Computed values

SiH2(GeH3)–GeH3 + H2O (aqueous Si–Ge cleavage assisted by H3PO4, SiGe cluster model), 3 further explicit waters, etchant at 1 mol/L, an alternative to the lowest path found, direct path with no adduct by ωB97M-V/C-PCM//B3LYP-D4 (remark: this method missed its lab check; ωB97M-V's barriers for Ge and SiGe are far above those from measured etch rates) -> Gibbs free energy barrier at 25 °C (largest rise from the reactants or any preceding minimum) 156.2 kJ mol⁻¹
splitting by F⁻, with water as the solvent, of the Ti–N bond in the Ti(OH)3-NHTi(OH)3 cluster used to model the oxidised surface of a nitride of titanium, 3 further explicit waters, etchant at 1 mol/L, a path on which the metal first binds the new group by LC-ωPBE-D3(BJ)/SMD//B3LYP-D4 (remark: this method missed its lab check; the metal has fewer neighbors than in many solids, so may react far more easily than its film; the metal may hold too few waters; ωB97M-V's barriers on metals are below measured ones; forms with a further bridge, which can be much lower, were left out) -> Gibbs free energy barrier at 25 °C (largest rise from the reactants or any preceding minimum) 24.9 kJ mol⁻¹, log10 k (Eyring, per bond, k in s⁻¹, 25 °C, 1 M etchant) 8.4
aqueous cleavage of the Si-O bond of Si(OSiH3)2(SiH3)-OSiH3 (a cluster model of silicon's native oxide) by HF2⁻, 3 further explicit waters, etchant at 1 mol/L, associative path by r2SCAN-D4/SMD//B3LYP-D4 (remark: this method missed its lab check) -> Gibbs free energy barrier at 25 °C (largest rise from the reactants or any preceding minimum) 51.6 kJ mol⁻¹, log10 k (Eyring, per bond, k in s⁻¹, 25 °C, 1 M etchant) 3.8
aqueous cleavage of the In-O bond of In(OH)2(H2O)-OZn(OH)(H2O)2 (a cluster model of an oxide of In, Ga, Zn or Sn, such as IGZO or ITO) by HF with H3O⁺, 3 further explicit waters, etchant at 1 mol/L, its parts already together, a path on which the metal first binds the new group by ωB97M-V/C-PCM//B3LYP-D4 (remark: this method missed its lab check; the metal has fewer neighbors than in many solids, so may react far more easily than its film; the metal may hold too few waters; ωB97M-V's barriers on metals are below measured ones; forms with a further bridge, which can be much lower, were left out) -> Gibbs free energy barrier at 25 °C (largest rise from the reactants or any preceding minimum) 53.3 kJ mol⁻¹, lg(k/s⁻¹) per bond from Eyring theory at 25 °C and c(preassociated etchant) = 1 mol/L 3.5
the aqueous cleavage of the Si-N bond of SiCl(OH)2-NHSiH3 (a cluster model of nitride with leftover Cl) by water, 3 further explicit waters, in pure water, associative path by DLPNO-CCSD(T)/CBS//B3LYP-D4 plus ωB97M-V/SMD solvation (remark: this method missed its lab check; ωB97M-V's Si-N barriers are far below those from measured etch rates) -> Gibbs free energy barrier at 25 °C (largest rise from the reactants or any preceding minimum) 66.6 kJ mol⁻¹, log10 of the reaction rate per bond in 1/s from the Eyring equation for pure water at 25 °C 1.1
HF-induced splitting of InF2(H2O)-OIn(OH)2(H2O) (In2O3 model cluster) at its In–O bond with H3O⁺ as co-reactant under aqueous conditions, 3 further explicit waters, etchant at 1 mol/L, its parts already together, a path on which the metal first binds the new group by r2SCAN-D4/SMD//B3LYP-D4 (remark: this method missed its lab check; rough, as its top isn't a saddle; the metal has fewer neighbors than in many solids, so may react far more easily than its film; the metal may hold too few waters; ωB97M-V's barriers on metals are below measured ones; forms with a further bridge, which can be much lower, were left out) -> Gibbs free energy barrier at 25 °C (largest rise from the reactants or any preceding minimum) 61.7 kJ mol⁻¹, lg(k/s⁻¹) per bond from Eyring theory at 25 °C and c(preassociated etchant) = 1 mol/L 2.0
Ge–O bond cleavage in Ge(OH)3-OSiH3 (a cluster model of SiGe oxide) by H2SO4 in aqueous solution, 3 further explicit waters, etchant at 1 mol/L, its parts already together, an alternative to the lowest path found, associative path by r2SCAN-D4/SMD//B3LYP-D4 (remark: this method missed its lab check; rough, as a constrained structure stands in for a saddle) -> Gibbs free energy barrier at 25 °C (largest rise from the reactants or any preceding minimum) 38.5 kJ mol⁻¹
rupture of the Si–N linkage of Si(NHSiH3)2(NH2)–NH2 (a molecular model of silicon nitride) by HF and H3O⁺ acting together in water, 3 further explicit waters, etchant at 1 mol/L, its parts already together, associative path by ωB97M-V/C-PCM//B3LYP-D4 (remark: this method missed its lab check; rough, as its top isn't a saddle; ωB97M-V's Si-N barriers are far below those from measured etch rates) -> Gibbs free energy barrier at 25 °C (largest rise from the reactants or any preceding minimum) 32.9 kJ mol⁻¹, lg(k/s⁻¹) per bond from Eyring theory at 25 °C and c(preassociated etchant) = 1 mol/L 7.0
HBr-mediated Al–O bond scission in the Al2O3 model cluster Al(OH)2(H2O)-OAl(OH)2(H2O) in water, 3 further explicit waters, etchant at 1 mol/L, its parts already together, an alternative to the lowest path found, a path on which the metal first binds the new group by r2SCAN-D4/SMD//B3LYP-D4 (remark: this method missed its lab check; the metal has fewer neighbors than in many solids, so may react far more easily than its film; the metal may hold too few waters; ωB97M-V's barriers on metals are below measured ones; forms with a further bridge, which can be much lower, were left out) -> Gibbs free energy barrier at 25 °C (largest rise from the reactants or any preceding minimum) 51.7 kJ mol⁻¹
the aqueous cleavage of the Si-C bond of Si(OH)3-CH=CH2 (a cluster model of a low-k film, as made or after a plasma) by F⁻, 3 further explicit waters, etchant at 1 mol/L, associative path by DLPNO-CCSD(T)/CBS//B3LYP-D4 plus ωB97M-V/SMD solvation (remark: this method missed its lab check) -> Gibbs free energy barrier at 25 °C (largest rise from the reactants or any preceding minimum) 145.4 kJ mol⁻¹, log10 k (Eyring, per bond, k in s⁻¹, 25 °C, 1 M etchant) -12.7
aqueous cleavage of the Si-Si bond of Si(BH3⁻)(SiH3)(OH)-SiH3 (a cluster model of silicon with boron) by HF, 3 further explicit waters, etchant at 1 mol/L, direct path with no adduct by ωB97M-V/SMD//B3LYP-D4 (remark: this method missed its lab check) -> Gibbs free energy barrier at 25 °C (largest rise from the reactants or any preceding minimum) 97.2 kJ mol⁻¹, log10 k (Eyring, per bond, k in s⁻¹, 25 °C, 1 M etchant) -4.2, per-bond log_10(k_TST/L mol⁻¹ s⁻¹) at 25 °C in the dilute limit -4.2
the aqueous cleavage of the Si-N bond of Si(NH2)2-NH in the ring Si(NH2)2NH(SiH2NH) (a cluster model of silicon nitride) by acid hydrolysis with H3O⁺, 3 further explicit waters, etchant at 1 mol/L, an alternative to the lowest path found, associative path by PBE0-D3(BJ)/SMD//B3LYP-D4 (remark: this method missed its lab check; ωB97M-V's Si-N barriers are far below those from measured etch rates) -> Gibbs free energy barrier at 25 °C (largest rise from the reactants or any preceding minimum) 18.8 kJ mol⁻¹
Si–H hydrolysis step for SiH(SiH3)2-H in water, facilitated by HF (silicon cluster model), 3 further explicit waters, etchant at 1 mol/L, associative path by DLPNO-CCSD(T)/CBS//B3LYP-D4 plus ωB97M-V/SMD solvation (remark: this method missed its lab check) -> Gibbs free energy barrier at 25 °C (largest rise from the reactants or any preceding minimum) 149.9 kJ mol⁻¹, log10 k (Eyring, per bond, k in s⁻¹, 25 °C, 1 M etchant) -13.5
the aqueous cleavage of the Zr-N bond of Zr(OH)3-NHZr(OH)3 (a cluster model of the oxidised surface of a nitride of Zr) by HCl, 3 further explicit waters, etchant at 1 mol/L, its parts already together, a path on which the metal first binds the new group by r2SCAN-D4/SMD//B3LYP-D4 (remark: this method missed its lab check; rough, as its top isn't a saddle; the metal has fewer neighbors than in many solids, so may react far more easily than its film; the metal may hold too few waters; ωB97M-V's barriers on metals are below measured ones; forms with a further bridge, which can be much lower, were left out) -> Gibbs free energy barrier at 25 °C (largest rise from the reactants or any preceding minimum) 60.1 kJ mol⁻¹, lg(k/s⁻¹) per bond from Eyring theory at 25 °C and c(preassociated etchant) = 1 mol/L 2.3
aqueous etch step in which water breaks the Si-H bond of SiGe (modeled as the cluster Si(GeH3)(SiH3)(OH)-H), 3 further explicit waters, in pure water, direct path with no adduct by r2SCAN-D4/SMD//B3LYP-D4 (remark: this method missed its lab check) -> Gibbs free energy barrier at 25 °C (largest rise from the reactants or any preceding minimum) 86.8 kJ mol⁻¹, log10 of the reaction rate per bond in 1/s from the Eyring equation for pure water at 25 °C -2.4
aqueous-phase hydrolysis of the Si-O linkage by H3O⁺ in the SiF3-OSi(OH)3 cluster representing SiO2, 3 further explicit waters, etchant at 1 mol/L, associative path by DLPNO-CCSD(T)/CBS//B3LYP-D4 plus ωB97M-V/SMD solvation (remark: this method missed its lab check; probably too high, as the hydronium must stay beside the bond) -> Gibbs free energy barrier at 25 °C (largest rise from the reactants or any preceding minimum) 83.1 kJ mol⁻¹, log10 k (Eyring, per bond, k in s⁻¹, 25 °C, 1 M etchant) -1.8
the aqueous oxidation of the Si-Si bond of SiH2-SiH2 in the ring SiH2(SiH2)3 (a cluster model of amorphous silicon) by H2O2, 3 further explicit waters, etchant at 1 mol/L, one-step oxidation by DLPNO-CCSD(T)/CBS//B3LYP-D4 plus ωB97M-V/SMD solvation (remark: this method missed its lab check) -> Gibbs free energy barrier at 25 °C (largest rise from the reactants or any preceding minimum) 114.7 kJ mol⁻¹, log10 k (Eyring, per bond, k in s⁻¹, 25 °C, 1 M etchant) -7.3
aqueous-phase silicon–nitrogen bond hydrolysis assisted by H3PO4 in silicon nitride modeled as the Si(NHSiH3)2(NH2)-NHSiH3 cluster, 3 further explicit waters, etchant at 1 mol/L, associative path by r2SCAN-D4/SMD//B3LYP-D4 (remark: this method missed its lab check; probably overstates the barrier, as another protonated group would leave first; another path, with a much lower barrier, may be taken instead; ωB97M-V's Si-N barriers are far below those from measured etch rates) -> effective activation Gibbs energy at 25 °C (maximum rise above the lowest preceding minimum, reactants and off-path minima included) 53.2 kJ mol⁻¹, log10 k (Eyring, per bond, k in s⁻¹, 25 °C, 1 M etchant) 3.5
oxidation reaction between H2O2(aq) and the silicon-germanium bond of Si(OSiH3)3-GeH3 (cluster representation of SiGe with its native oxide on top), 3 further explicit waters, etchant at 1 mol/L, multistep oxidation by PBE0-D3(BJ)/SMD//B3LYP-D4 (remark: this method missed its lab check; ωB97M-V's barriers for Ge and SiGe are far above those from measured etch rates) -> Gibbs free energy barrier at 25 °C (largest rise from the reactants or any preceding minimum) 104.9 kJ mol⁻¹, log10 k (Eyring, per bond, k in s⁻¹, 25 °C, 1 M etchant) -5.6
aqueous oxidation of the Si-Si bond of SiH2(SiH3)-SiH3 (a cluster model of silicon) by H2O2 with H3O⁺, 3 further explicit waters, etchant at 1 mol/L, its parts already together, one-step oxidation by ωB97M-V/C-PCM//B3LYP-D4 (remark: this method missed its lab check; probably too high, as this functional overestimates saddles with a long O-O bond) -> Gibbs free energy barrier at 25 °C (largest rise from the reactants or any preceding minimum) 135.4 kJ mol⁻¹, lg(k/s⁻¹) per bond from Eyring theory at 25 °C and c(preassociated etchant) = 1 mol/L -10.9
Si(SiH3)3-F + OH⁻ (Si-F cleavage in water, cluster model of halogen-etched Si), 3 further explicit waters, etchant at 1 mol/L, associative path by ωB97M-V/C-PCM//B3LYP-D4 (remark: this method missed its lab check; rough, as its top isn't a saddle) -> Gibbs free energy barrier at 25 °C (largest rise from the reactants or any preceding minimum) 19.2 kJ mol⁻¹, log10 k (Eyring, per bond, k in s⁻¹, 25 °C, 1 M etchant) 9.4
aqueous cleavage of the Si-O bond of Si(OH)2-O in the ring Si(OH)2O(SiH2O)3 (a cluster model of SiO2) by HF2⁻, 3 further explicit waters, etchant at 1 mol/L, associative path by r2SCAN-D4/SMD//B3LYP-D4 (remark: this method missed its lab check) -> Gibbs free energy barrier at 25 °C (largest rise from the reactants or any preceding minimum) 37.3 kJ mol⁻¹, log10 k (Eyring, per bond, k in s⁻¹, 25 °C, 1 M etchant) 6.3
H2SO4-mediated Ta–O bond scission in the Ta2O5 model cluster TaO(OH)2-OTaO(OH)2 in water, 3 further explicit waters, etchant at 1 mol/L, its parts already together, a path on which the metal first binds the new group by LC-ωPBE-D3(BJ)/SMD//B3LYP-D4 (remark: this method missed its lab check; the metal has fewer neighbors than in many solids, so may react far more easily than its film; the metal may hold too few waters; ωB97M-V's barriers on metals are below measured ones; forms with a further bridge, which can be much lower, were left out) -> Gibbs free energy barrier at 25 °C (largest rise from the reactants or any preceding minimum) 58.7 kJ mol⁻¹, lg(k/s⁻¹) per bond from Eyring theory at 25 °C and c(preassociated etchant) = 1 mol/L 2.5
the aqueous oxidation of the Si-Si bond of SiH2(OH)-Si(SiH3)(GeH3)2 (a cluster model of SiGe) by peracetic acid, 3 further explicit waters, etchant at 1 mol/L, multistep oxidation by LC-ωPBE-D3(BJ)/SMD//B3LYP-D4 (remark: this method missed its lab check) -> Gibbs free energy barrier at 25 °C (largest rise from the reactants or any preceding minimum) 96.8 kJ mol⁻¹, log10 k (Eyring, per bond, k in s⁻¹, 25 °C, 1 M etchant) -4.2
HF-mediated Zr–O bond scission in the ZrO2 model cluster ZrF3-OZr(OH)3 in water, 3 further explicit waters, etchant at 1 mol/L, a path on which the metal first binds the new group by ωB97M-V/C-PCM//B3LYP-D4 (remark: this method missed its lab check; another path, with a much lower barrier, may be taken instead; the metal has fewer neighbors than in many solids, so may react far more easily than its film; the metal may hold too few waters; ωB97M-V's barriers on metals are below measured ones; forms with a further bridge, which can be much lower, were left out) -> Gibbs free energy barrier at 25 °C (largest rise from the reactants or any preceding minimum) 66.6 kJ mol⁻¹, log10 k (Eyring, per bond, k in s⁻¹, 25 °C, 1 M etchant) 1.1
aqueous SiF3-H + HF2⁻ reaction (Si-H bond broken), 3 further explicit waters, etchant at 1 mol/L, an alternative to the lowest path found, associative path by DLPNO-CCSD(T)/CBS//B3LYP-D4 plus ωB97M-V/SMD solvation (remark: this method missed its lab check; rough, as a constrained structure stands in for a saddle) -> Gibbs free energy barrier at 25 °C (largest rise from the reactants or any preceding minimum) 32.9 kJ mol⁻¹
reaction Si(OSiH3)2(OH)-OSiH3 + HO2⁻ (aq, Si-O cleavage, anion O-O bond kept, SiO2 cluster model), 3 further explicit waters, etchant at 1 mol/L, associative path by ωB97M-V/SMD//B3LYP-D4 (remark: this method missed its lab check) -> Gibbs free energy barrier at 25 °C (largest rise from the reactants or any preceding minimum) 65.7 kJ mol⁻¹, log10 k (Eyring, per bond, k in s⁻¹, 25 °C, 1 M etchant) 1.3, per-bond log_10(k_TST/L mol⁻¹ s⁻¹) at 25 °C in the dilute limit 4.4
the aqueous cleavage of the Si-C bond of Si(OH)3-CH2NH2 (a cluster model of a low-k film, as made or after a plasma) by water, 3 further explicit waters, in pure water, associative path by LC-ωPBE-D3(BJ)/SMD//B3LYP-D4 (remark: this method missed its lab check) -> Gibbs free energy barrier at 25 °C (largest rise from the reactants or any preceding minimum) 110.7 kJ mol⁻¹, log10 of the reaction rate per bond in 1/s from the Eyring equation for pure water at 25 °C -6.6
oxidation of the Si–H bond in the silicon cluster model Si(SiH3)2(OH)–H by peracetic acid in water, 3 further explicit waters, etchant at 1 mol/L, multistep oxidation by r2SCAN-D4/SMD//B3LYP-D4 (remark: this method missed its lab check) -> Gibbs free energy barrier at 25 °C (largest rise from the reactants or any preceding minimum) 73.7 kJ mol⁻¹, log10 k (Eyring, per bond, k in s⁻¹, 25 °C, 1 M etchant) -0.1
Ge–Si bond cleavage in GeH3-SiH3 (a cluster model of SiGe) by F⁻ in aqueous solution, 3 further explicit waters, etchant at 1 mol/L, direct path with no adduct by r2SCAN-D4/SMD//B3LYP-D4 (remark: this method missed its lab check; ωB97M-V's barriers for Ge and SiGe are far above those from measured etch rates) -> Gibbs free energy barrier at 25 °C (largest rise from the reactants or any preceding minimum) 164.2 kJ mol⁻¹, log10 k (Eyring, per bond, k in s⁻¹, 25 °C, 1 M etchant) -16.0
aqueous etch step in which water breaks the Si-H bond of SiGe (modeled as the cluster Si(GeH3)3-H), 3 further explicit waters, in pure water, associative path by ωB97M-V/SMD//B3LYP-D4 (remark: this method missed its lab check) -> Gibbs free energy barrier at 25 °C (largest rise from the reactants or any preceding minimum) 144.3 kJ mol⁻¹, log10 of the reaction rate per bond in 1/s from the Eyring equation for pure water at 25 °C -12.5
germanium–fluorine bond rupture by water in [GeF4–F]⁻(aq), 3 further explicit waters, in pure water, associative path by ωB97M-V/C-PCM//B3LYP-D4 (remark: this method missed its lab check) -> Gibbs free energy barrier at 25 °C (largest rise from the reactants or any preceding minimum) 57.9 kJ mol⁻¹, log10 of the reaction rate per bond in 1/s from the Eyring equation for pure water at 25 °C 2.7